## S3 Sc2 [C2/m, No. 12], substitutional Zn impurity at the Sc site, site 4g at 0 0.33 0, in the growth that favours it most
r2SCAN with HSE06 band edges results
remark: further charges may be stable
formation energy (charge +1, Fermi level at VBM): 1.53 eV
formation energy (charge -1, Fermi level at VBM): 2.12 eV

## Be1 K1 O4 P1 [Pna2₁, No. 33], substitutional Al impurity at the Be site, in the growth that favours it most
r2SCAN with HSE06 band edges results
formation energy (charge +1, Fermi level at VBM): -3.43 eV
formation energy (charge 0, Fermi level at VBM): 2.62 eV
formation energy (charge -1, Fermi level at VBM): 7.80 eV

## InAlAs2 [R3m], In vacancy, in the growth that favours it most
r2SCAN+rVV10 with HSE06 band edges results
remark: further charges may be stable
formation energy (charge +3, Fermi level at VBM): 2.23 eV
formation energy (charge +2, Fermi level at VBM): 2.69 eV
formation energy (charge +1, Fermi level at VBM): 2.36 eV
formation energy (charge 0, Fermi level at VBM): 3.14 eV
formation energy (charge -1, Fermi level at VBM): 3.39 eV
formation energy (charge -2, Fermi level at VBM): 3.88 eV

## LiNbO3-type ZnGeO₃ [R3c, No. 161], H interstitial, in the growth that favours it most
r2SCAN with HSE06 band edges results
formation energy (charge +1, Fermi level at VBM): -1.67 eV
formation energy (charge 0, Fermi level at VBM): 1.99 eV